With r²SCAN, we obtain for CaCo₆As₄ in P6̄m2 (remark: metallic, and in good metals electrons carry most of the heat) a bulk over shear modulus of 1.62, a longitudinal sound speed of 5.57 km/s, a transverse sound speed of 3.24 km/s, a mean sound speed of 3.60 km/s, a Debye temperature of 452 K and a minimum lattice thermal conductivity of 1.2 W/(m K).
With r2SCAN+SOC, we obtain for C₉H₁₁BO₄ in P1̄ a valence spin splitting of 0.00 meV, a valence spin splitting coefficient α of 0.00 eV Å, a conduction spin splitting of 0.00 meV and a conduction spin splitting coefficient α of 0.00 eV Å.
With r²SCAN, we obtain for HoBi2O4Cl in P4/mmm a distance to the next valence band of 0.63 eV.
Calculations on Ca₃Sn₂S₇ in Ima2 with r2SCAN+rVV10 yield a volume of 26 Å³ per atom.